| Crystal | Symmetry | Case | Theory | Remark | Result | measured |
|---|---|---|---|---|---|---|
| CsSbO3 | Pm-3m | - | r²SCAN | - | lattice constant a 4.133 Å | - |
| YPO4 | - | (100) film, about 10 Å thick, with Se for the outermost O | r²SCAN | - | IP 4.80 eV | - |
| MgO | - | (110) surface slab, thickness ≈ 10 Å | GGA-PBE | - | IP 4.62 eV | - |
| Sn2ZrGeSi2N8 | Pm, No. 6 | - | GGA-PBE | - | conduction-band effective mass 0.30 m₀ | - |
| PtVSi | F-43m, No. 216 | neutral silicon monovacancy, 24-atom host supercell | r²SCAN | doubtful | average outward breathing displacement of the defect's nearest neighbours 0.003 Å; largest displacement magnitude among host-lattice atoms 0.059 Å | - |
| bcc In | - | (110)-oriented surface, d_slab = 15.8 Å | LDA | - | work function φ 4.28 eV | In (phase not stated): work function 4.12 eV (polycrystal or average over low-index faces) |
| ReSTe | P63mc | sheet, 2 layers | GGA-PBE | - | density of states N(E) averaged over approximately E_F ± 0.2 eV 0.823 states/eV per atom | - |
| Sr4MgZnN4 | Cmmm | - | SevenNet-l3i5 (machine-learned potential) | - | S-wave velocity of the polycrystalline material 2.680 km/s; θ_D from the mean sound velocity 327.8 K | - |
| MgSiO3 | C2/m, No. 12 | (100)-oriented surface, d_slab = 18.8 Å | HSE06@PBE | - | calculated minimum direct band gap 6.413 eV | bulk MgSiO3 (enstatite, Pbca): band gap 8.8 eV (300 K, normal-incidence specular reflectance) |
| ScBN2 | Pmn21, No. 31 | - | LDA | - | mean atomic volume 8.4 Å3/atom | - |
| BP | P63/mmc, No. 194 | 2D sheet, 2 ML | rVV10 | - | IP 5.24 eV | - |
| CaF2-type Al2Pt | - | neutral aluminum monovacancy, 48-atom host supercell | GGA-PBE | - | density of states N(E) averaged over approximately E_F ± 0.4 eV 0.385 states/eV per atom | - |
| In2GaSb3 | P3m1 | Sn substituting for In (site 2 of 2), 1 in 8 | AM05 | doubtful: it includes the strain energy of another functional's geometry | substitution energy E_sub 0.63 eV | - |
| NbTiSi4 | F222, No. 22 | neutral silicon monovacancy (10-fold site), 36-atom supercell, referenced to the pure elements | GGA-PBEsol | - | formation energy 2.72 eV | - |
| ordered Hf0.5Zr0.5Ta2Nb3N6 | Cm, No. 8 | - | r²SCAN | - | mean atomic volume 10.8 Å3/atom | - |
| Ga4NAs2Sb | Pmm2 | Pb substituting for Ga (next to 2 N), 1 in 16 | GGA-PBEsol | - | density of states N(E) averaged over approximately E_F ± 0.4 eV 0.085 states/eV per atom | - |